compound  symmetry  case  method  remark  density of states within about 0.4 eV of the Fermi energy [states/eV per atom]
SrMg8Zn4  C2/m  -  optB88-vdW  doubtful  0.390
SrAu6Ga4  P-6m2  Sn substituting for Ga (9-fold site), 1 in 12  DFT-r2SCAN  -  0.312
Sr3ScTa2O9  P-3m1, #164  Sc_{Sr}^0 (site 1 of 2), 30-site supercell  DFT-HSE06  -  0.249
TiCo2NiSi2  Pmn2_1, #31  -  DFT-r2SCAN  -  0.716
TaW5Mo  Fmm2  V substituting for W (site 1 of 5), 10% V  vdW-DF2  -  0.508
BaMg2Ag2Ga2  R-3m, #166  -  r2SCAN+D3(BJ)  -  0.504
Co4GaSe8  I-4m2, #119  S_{Se} (4-fold site), substitution level 1/16  DFT-r2SCAN  -  0.526
D019 WIr3  -  Ta_{Ir}, substitution level 1/18  optB88-vdW  -  0.605
hexagonal dichromium nitride  -  In_{Cr}, substitution level 1/18  DFT-r2SCAN  -  0.986
Sc4ZrCu  P4/mmm, #123  Sc_{Cu}^0, 24-site supercell  DFT-HSE06  -  1.002
Cu6InO8  Fm-3m, #225  Pb_{In}, substitution level 1/4  DFT-r2SCAN  -  0.429
Zr3Nb2Ge3  P6_3/mcm, #193  Sn_{Ge}, substitution level 1/12  DFT-HSE06  -  0.447